monoclinic ZrO2 (P21/c), Ru on Zr's site, charge -1, spin 1/2, about C1 symmetry, nucleus: Zr with 7 O at 2.05 to 2.29 Å, 3.33 Å from the atom with the most spin by HSE06 hybrid DFT (remark: hardly checked against measurements for such a metal; the isotropic part is numerically unsure by about 3 MHz; the isotropic part lacks core polarization) => isotropic hyperfine parameter a for zirconium-91 -8.04 MHz
ordered Hf0.5Zr0.5O2 (Pc), complex formed by an Al substitutional on Hf and a N substitutional on O, polar orthorhombic phase, Hf and Zr in alternate (001) planes, charge +1, spin 1/2, on the O site with 2 Hf and 1 Zr at a mean 2.11 Å, about C1 symmetry, nucleus: Zr with 7 O at 2.04 to 2.30 Å, 3.08 Å from the atom with the most spin by PBEsol on HSE06 geometries (remark: the isotropic part is numerically unsure by about 3 MHz; the isotropic part lacks core polarization) => isotropic hyperfine parameter a for zirconium-91 -22.1 MHz
alpha-aluminum(III) oxide (R-3c), complex formed by a La substitutional on Al and a Zr substitutional on Al, charge -1, spin 1, about C1 symmetry, nucleus: Zr with 6 O at 2.08 to 2.24 Å, part of the defect and with the most spin by r2SCAN on HSE06 geometries (remark: hardly checked against measurements for such a metal; much of the isotropic part may be the PAW potential's error; the isotropic part is numerically unsure by about 3 MHz; the orbital term is left out, and may be large; the isotropic part lacks core polarization; in a test radical the isotropic part was over 25% off the all-electron value) => isotropic hyperfine parameter a for zirconium-91 43.2 MHz
cubic yttrium sesquioxide, complex formed by a Zr substitutional on Y and H in an interstitial position, charge -1, spin 1/2, on the Y site with 6 O at a mean 2.28 Å, about C1 symmetry, nucleus: Zr with 6 O at 2.15 to 2.26 Å, part of the defect and with the most spin by DD-PBE0 on HSE06 geometries (remark: hardly checked against measurements for such a metal; much of the isotropic part may be the PAW potential's error; the isotropic part is numerically unsure by about 3 MHz; the orbital term is left out, and may be large; the isotropic part lacks core polarization) => isotropic hyperfine parameter a for zirconium-91 -52.1 MHz
zircon-type ZrSiO4, complex formed by a La substitutional on Zr and H in an interstitial position, charge +2, spin 1, about C1 symmetry, nucleus: Zr with 8 O at 2.05 to 2.31 Å, 8.31 Å from the atom with the most spin by HSE06 hybrid DFT (remark: the defect's images may have set the spin's place; the isotropic part is numerically unsure by about 3 MHz; the isotropic part lacks core polarization) => isotropic hyperfine parameter a for zirconium-91 5.27 MHz
alpha-quartz silicon(IV) oxide, complex formed by a Zr substitutional on Si and a Zr substitutional on Si, charge +1, spin 1/2, about C1 symmetry, nucleus: Zr with 6 O at 1.90 to 2.83 Å, part of the defect, 2.17 Å from the atom with the most spin by r2SCAN on HSE06 geometries (remark: the isotropic part is numerically unsure by about 3 MHz; the isotropic part lacks core polarization; in a test radical the isotropic part was over 25% off the all-electron value) => isotropic hyperfine parameter a for zirconium-91 18.8 MHz
monoclinic hafnium(IV) oxide (P21/c), complex formed by a Nb substitutional on Hf and a Zr substitutional on Hf, charge -1, spin 1, about C1 symmetry, nucleus: Zr with 7 O at 1.99 to 2.28 Å, part of the defect, 3.92 Å from the atom with the most spin by r2SCAN on HSE06 geometries (remark: hardly checked against measurements for such a metal; the isotropic part is numerically unsure by about 3 MHz; the isotropic part lacks core polarization; in a test radical the isotropic part was over 25% off the all-electron value) => isotropic hyperfine parameter a for zirconium-91 1.86 MHz
wurtzite AlN (P63mc), Zr on Al's site next to a vacancy of N, charge 0, spin 1, about Cs symmetry, nucleus: Zr with 4 N at 2.10 to 2.86 Å, part of the defect and with the most spin by r2SCAN on HSE06 geometries (remark: hardly checked against measurements for such a metal; much of the isotropic part may be the PAW potential's error; the isotropic part is numerically unsure by about 3 MHz; the orbital term is left out, and may be large; the isotropic part lacks core polarization; in a test radical the isotropic part was over 25% off the all-electron value) => isotropic hyperfine parameter a for zirconium-91 -17.3 MHz